Computed values

1. β-Si$_3$N$_4$(0001) surface terminated with 6.0 NH$_2$ and 6.0 NH per nm², band of the C-C stretch of CH3 bonded to C (mixed with the N-C stretch of CH2 bonded to C and N; Si-N stretch of NH bonded to Hf and Si; the lower in wavenumber of 2 such; 2 modes per cell) at the reacting site after the step N-H* + Hf(NEtMe)4 → N-Hf(NEtMe)3* + HNEtMe, lateral cell size 1.5 nm²: r2SCAN+rVV10 (remark: not checked against measurements; the product may have lower forms) integrated IR absorption intensity per cell, polarised along the surface normal 48 km/mol
2. clean alpha-Al$_2$O$_3$ (0001), band of the antisymmetric Si-C stretch of CH3 bonded to Si (mixed with the rock of CH3 bonded to Si; the lower in wavenumber of 2 such; one mode per cell) at the reacting site after the step SiMe2(NMe2)2 → SiMe2(NMe2)* + NMe2*, lateral cell size 1.4 nm²: r2SCAN+rVV10 (remark: not checked against measurements; other bonds also changed, which the equation doesn't show; the product may have lower forms) integrated IR absorption intensity per cell, polarised along the surface normal 1.0 km/mol
3. α-cristobalite SiO2(101) with 4.9 single silanols per nm², band of the bend of OH bonded to Si (mixed with the Si-O stretch of OH bonded to Si; the higher in wavenumber of 2 such; 2 modes per cell) at the reacting site after the step Hf-O-H* + HfCl4 → Hf-O-HfCl3* + HCl (earlier: HfCl4 binds at O-H and loses Cl as HCl, then H2O replaces the grafted group's Cl with OH, releasing HCl (three times)), 1.6 nm² cell: rev-vdW-DF2 (remark: not checked against measurements; the product may have lower forms) integrated IR absorption intensity per cell, polarised along the surface normal 250 km/mol
4. (0001)-oriented hexagonal La$_2$O$_3$ with a hydroxylated surface (OH coverage: 10.0 nm⁻²), band of the bend of OH bonded to three La (the 4th highest in wavenumber of 4 such; one mode per cell) at the reacting site after the step O-H* + O-HfCl3* → (O)2HfCl2* + HCl (earlier: HfCl4 binds at O-H and loses Cl as HCl), lateral cell size 1.2 nm²: PBEsol (remark: not checked against measurements; one of several forms of this termination; the product may have lower forms; less sure, as it couples to atoms that were held; rough, from few k-points) infrared intensity per cell, sum of the two in-plane polarizations 180 km/mol
5. amorphous InGaZnO4 with 6.9 OH per nm², band of the antisymmetric deformation of CH3 bonded to Si (4 modes per cell) at the reacting site before the step O-H* + O-SiMe2(NMe2)* → (O)2SiMe2* + HNMe2 (earlier: SiMe2(NMe2)2 binds at O-H and loses NMe2 as HNMe2), 1.2 nm² cell: rev-vdW-DF2 (remark: not checked against measurements; one small patch, and a learned potential made the glass) integrated IR absorption intensity per cell, polarised along the surface normal 0.6 km/mol
6. hydroxylated monoclinic HfO2(-111), with 2.3 terminal OH and 2.3 bridging OH per nm², band of the Hf-O stretch of OH bonded to Hf and In (mixed with the symmetric In-C stretch of CH3 bonded to In; In-O stretch of OH bonded to Hf and In; one mode per cell) at the reacting site after the step O-H* + InMe3 → O-InMe2* + CH4, 1.3 nm² cell: PBEsol (remark: not checked against measurements; another conformer than in r2SCAN+rVV10; noisy force constants; the product may have lower forms; less sure, as it couples to atoms that were held; rough, from few k-points) infrared intensity per cell, sum of the two in-plane polarizations 78 km/mol
7. Ir(111), with a quarter layer of O in fcc hollows (2×2), band of the skeletal bend at C bonded to three C and Pt (mixed with the Pt-C stretch of CH bonded to two C, Ir and Pt; the lower in wavenumber of 2 such; one mode per cell) at the reacting site after the step Pt(MeCp)Me3 → C9H15Pt* + H* (Pt(MeCp)Me3 dissociates at a C-H bond of the ring's methyl), lateral cell size 1.0 nm²: rev-vdW-DF2 (remark: not checked against measurements; the product may have lower forms) integrated IR absorption intensity per cell, polarised along the surface normal 9.2 km/mol
8. H-terminated Si(100)-(2×1) (one H per dimer atom), band of the wag of CH2 bonded to two C (one mode per cell) at the reacting site after the step Si-H* + Si(nPr)Cl3 → Si-Si(nPr)Cl2* + HCl, lateral cell size 1.2 nm²: rev-vdW-DF2 (remark: not checked against measurements; the product may have lower forms) integrated IR absorption intensity per cell, polarised along the surface normal 0.3 km/mol
9. bare (110)-oriented Mo, band of the bend of CH bonded to two C and Co (mixed with the C-C stretch of CH bonded to two C and Co; the 4th highest in wavenumber of 6 such; 2 modes per cell) at the reacting site after the step CoCp(CO)2 → Co(C5H5)(CO)* + CO*, lateral cell size 1.1 nm²: rev-vdW-DF2 (remark: not checked against measurements; the product may have lower forms) integrated IR absorption intensity per cell, polarised along the surface normal 0.7 km/mol
10. Ge(100)-(2×1), with one OH and one H on each dimer, and every OH on the same side of the row, band of the bend of OH bonded to Ge (4 modes per cell) at the reacting site before the step O-H* + SiMe3(NMe2) → O-SiMe3* + HNMe2, 1.3 nm² cell: r2SCAN+rVV10 (remark: not checked against measurements) integrated IR absorption intensity per cell, polarised along the surface normal 140 km/mol
11. bare AlN(10-10), band of the rock of CH3 bonded to N (the 2nd highest in wavenumber of 4 such; one mode per cell) at the reacting site after the step SiMe3(NMe2) → SiMe3* + NMe2*, 0.9 nm² cell: rev-vdW-DF2 (remark: not checked against measurements; the product may have lower forms) integrated IR absorption intensity per cell, polarised along the surface normal 0.8 km/mol
12. 2×1 reconstruction of clean Si$_{0.25}$Ge$_{0.75}$(001), band of the wag of PH2 bonded to Si (one mode per cell) at the reacting site after the step PH3(g) → PH2* + H* (at the two atoms of one dimer (bare Si and bare Si)), lateral cell size 2.5 nm²: PBEsol (remark: not checked against measurements; the product may have lower forms; rough, from few k-points) infrared intensity per cell, sum of the two in-plane polarizations 110 km/mol
13. TiN(111) with a full layer of O where the next N would be and H on 1/3 of those O, band of the Mo-O stretch of O bonded to Mo and three Ti (mixed with the symmetric Ti-O stretch of O bonded to Mo and three Ti; one mode per cell) at the reacting site after the step O-H* + MoO2Cl2 → O-MoO2Cl* + HCl, lateral cell size 0.9 nm²: PBEsol (remark: not checked against measurements; an idealized termination; the product may have lower forms) integrated IR absorption intensity per cell, polarised along the surface normal 0.3 km/mol